* AgRhP2O8 [P-1]: DFT-r2SCAN RMS atomic displacement (P, a axis, 298 K) 0.066 Å, P rms displacement from equilibrium along b, ⟨u_b²⟩^(1/2), at 298 K 0.067 Å, u_rms,∥c(P, 298 K) 0.076 Å, RMS atomic displacement (O, a axis, 298 K) 0.094 Å, O rms displacement from equilibrium along b, ⟨u_b²⟩^(1/2), at 298 K 0.095 Å, u_rms,∥c(O, 298 K) 0.092 Å
* BiScB2O6 [R-3]: DFT-r2SCAN u_rms,∥c(O, 298 K) 0.108 Å, rms vibrational amplitude of oxygen in a direction perpendicular to c at 298 K 0.086 Å
* In3Ir [Pnma]: DFT-r2SCAN RMS atomic displacement (Ir, a axis, 298 K) 0.075 Å, Ir rms displacement from equilibrium along b, ⟨u_b²⟩^(1/2), at 298 K 0.068 Å, u_rms,∥c(Ir, 298 K) 0.082 Å, RMS atomic displacement (In, a axis, 298 K) 0.094 Å, In rms displacement from equilibrium along b, ⟨u_b²⟩^(1/2), at 298 K 0.093 Å, u_rms,∥c(In, 298 K) 0.097 Å
* Sr3Pt2O6 [C2/c]: DFT-r2SCAN RMS atomic displacement (Sr, a axis, 298 K) 0.081 Å, Sr rms displacement from equilibrium along b, ⟨u_b²⟩^(1/2), at 298 K 0.084 Å, u_rms,∥c(Sr, 298 K) 0.079 Å, RMS atomic displacement (Pt, a axis, 298 K) 0.062 Å, Pt rms displacement from equilibrium along b, ⟨u_b²⟩^(1/2), at 298 K 0.066 Å, u_rms,∥c(Pt, 298 K) 0.060 Å
* Sr6YRhB6O18 [R-3]: DFT-r2SCAN u_rms,∥c(Sr, 298 K) 0.080 Å, rms vibrational amplitude of strontium in a direction perpendicular to c at 298 K 0.086 Å, u_rms,∥c(Y, 298 K) 0.069 Å, rms vibrational amplitude of yttrium in a direction perpendicular to c at 298 K 0.076 Å, u_rms,∥c(Rh, 298 K) 0.055 Å, rms vibrational amplitude of rhodium in a direction perpendicular to c at 298 K 0.065 Å
* Bi2O5Te [Aem2]: r2SCAN+rVV10 RMS atomic displacement (O, a axis, 298 K) 0.127 Å, O rms displacement from equilibrium along b, ⟨u_b²⟩^(1/2), at 298 K 0.142 Å, u_rms,∥c(O, 298 K) 0.125 Å
* Na4OI2 [I4/mmm]: DFT-r2SCAN u_rms,∥c(Na, 298 K) 0.149 Å, rms vibrational amplitude of sodium in a direction perpendicular to c at 298 K 0.148 Å, u_rms,∥c(O, 298 K) 0.122 Å, rms vibrational amplitude of oxygen in a direction perpendicular to c at 298 K 0.109 Å, u_rms,∥c(I, 298 K) 0.139 Å, rms vibrational amplitude of iodine in a direction perpendicular to c at 298 K 0.137 Å
* Mn3Rb2Se4 [Ibam]: r2SCAN+rVV10 RMS atomic displacement (Se, a axis, 298 K) 0.119 Å, Se rms displacement from equilibrium along b, ⟨u_b²⟩^(1/2), at 298 K 0.120 Å, u_rms,∥c(Se, 298 K) 0.120 Å
* Nd2CoS2O14Te2 [P-1]: r2SCAN+U RMS atomic displacement (Nd, a axis, 298 K) 0.090 Å, Nd rms displacement from equilibrium along b, ⟨u_b²⟩^(1/2), at 298 K 0.087 Å, u_rms,∥c(Nd, 298 K) 0.087 Å, RMS atomic displacement (Co, a axis, 298 K) 0.084 Å, Co rms displacement from equilibrium along b, ⟨u_b²⟩^(1/2), at 298 K 0.098 Å, u_rms,∥c(Co, 298 K) 0.086 Å
* Rb2PbThSe4 [P2/m]: r2SCAN+rVV10 RMS atomic displacement (Rb, a axis, 298 K) 0.146 Å, Rb rms displacement from equilibrium along b, ⟨u_b²⟩^(1/2), at 298 K 0.140 Å, u_rms,∥c(Rb, 298 K) 0.130 Å, RMS atomic displacement (Pb, a axis, 298 K) 0.119 Å, Pb rms displacement from equilibrium along b, ⟨u_b²⟩^(1/2), at 298 K 0.122 Å, u_rms,∥c(Pb, 298 K) 0.122 Å
* InK3P2 [Ibam]: r2SCAN+rVV10 RMS atomic displacement (K, a axis, 298 K) 0.170 Å, K rms displacement from equilibrium along b, ⟨u_b²⟩^(1/2), at 298 K 0.177 Å, u_rms,∥c(K, 298 K) 0.184 Å, RMS atomic displacement (In, a axis, 298 K) 0.121 Å, In rms displacement from equilibrium along b, ⟨u_b²⟩^(1/2), at 298 K 0.118 Å, u_rms,∥c(In, 298 K) 0.107 Å
* Zn2TeO3F2 [Pnma]: DFT-r2SCAN RMS atomic displacement (Zn, a axis, 298 K) 0.087 Å, Zn rms displacement from equilibrium along b, ⟨u_b²⟩^(1/2), at 298 K 0.082 Å, u_rms,∥c(Zn, 298 K) 0.085 Å, RMS atomic displacement (Te, a axis, 298 K) 0.075 Å, Te rms displacement from equilibrium along b, ⟨u_b²⟩^(1/2), at 298 K 0.073 Å, u_rms,∥c(Te, 298 K) 0.079 Å